First-principles data

| formula | functional | remark | helper-assisted transition-state energy on nitride [eV] | oxide TS energy (with additive) [eV] |
|---|---|---|---|---|
| HF with added CF₃CO₂H (3000 Pa, 200 °C) | B3LYP-D3(BJ) | the pressure is the additive's, beside 1,000 Pa of HF | -0.45 | 0.26 |